With r2SCAN+rVV10, we obtain for the band of the O-H stretch of weakly hydrogen-bonded OH bonded to Si (the higher in wavenumber of 2 such; 2 modes per cell) at the reacting site after the step O-SiMe3* + AlCl3 → O-AlCl2* + SiMe3Cl (earlier: SiMe3(NMe2) binds at O-H and loses NMe2 as HNMe2) on α-cristobalite SiO2(101) with 4.9 single silanols per nm² (1.6 nm² cell) (remark: such values missed their lab check in r2SCAN+rVV10; the product may have lower forms; rough for a hydrogen-bonded group) an anharmonic wavenumber (Morse estimate) of 3556 cm-1.